Computed values

compound  system  functional  remark  result
isolated neutral Mg–Pd diatomic system  pair energy minus the sum of the isolated-atom energies, lowest state found  scalar-relativistic Hartree-Fock  not checked against measurements  interaction energy (1.1 Å apart) 60.32 eV; interaction energy (1.2 Å apart) 38.47 eV; interaction energy (1.3 Å apart) 24.48 eV; interaction energy (1.4 Å apart) 15.49 eV; interaction energy (1.5 Å apart) 9.758 eV; interaction energy (1.6 Å apart) 6.066 eV
baddeleyite (ZrO2)  vacancy on the oxygen sublattice, charge -1, spin 1/2, on the O site with 4 Zr at a mean 2.21 Å, about C1 symmetry, nucleus: Zr with 7 O at 2.05 to 2.29 Å, 5.81 Å from the atom with the most spin  hybrid DFT (HSE06)  not checked against measurements  quadrupole coupling eQVzz/h of ⁹¹Zr -24.6 MHz; field-gradient asymmetry η 0.23
gas-phase dissociative ionization e⁻ + AlCpCl → AlCp + Cl⁺ + 2 e⁻  -  CCSD(T)//ωB97X-D3(BJ)  not checked against measurements  thermochemical threshold energy at 0 K 15.60 eV
Pca2₁ ZrO2 with 6.25% Y on cation sites, compensated by vacancies on 1.56% of O sites  (001) film, -2% biaxial strain, Zr30Y2O63 SQS cell, single domain, axis 1 = long axis, axis 3 ∥ P (fluorite reference)  DFT (LDA)  not checked against measurements; functionals disagree widely  piezoelectric constant e33 -1.14 C/m²
the gas-phase reaction Mg(iPrCp)2 → Mg(iPrCp) + iPrCp  -  a collision-limit estimate on ωB97M(2)//PBE0-D3(BJ)  not checked against measurements  log10 of an upper bound on the high-pressure rate constant in s⁻¹ (200 °C) -15.2; log10 of an upper bound on the high-pressure rate constant in s⁻¹ (300 °C) -8.7; log10 of an upper bound on the high-pressure rate constant in s⁻¹ (400 °C) -4.2
Janus 2H MoSSe monolayer (no substrate) with substitutional P_Se  -  rev-vdW-DF2  -  most stable charge with Fermi level in mid gap -1 e
MoO2(CH3)F on the (110) surface of molybdenum  -  rev-vdW-DF2  -  net Bader charge on the adsorbate -2.13 e; work function change on adsorption (one adsorbate per 1.12 nm²) 0.03 eV; highest harmonic wavenumber of the adsorbate 2982 cm-1
nitrogen-on-oxygen substitutional defect in amorphous indium-gallium-zinc oxide (In:Ga:Zn molar ratio of 1:4:1)  O site originally coordinated by three Ga atoms at 1.83, 1.92 and 2.15 Å  hybrid DFT (HSE06)  a learned potential made the glass; not checked against measurements, and a related check on crystals missed; a single hole may be bound too weakly; one site in one model; includes a lasting rearrangement of the glass  effective correlation energy U -0.42 eV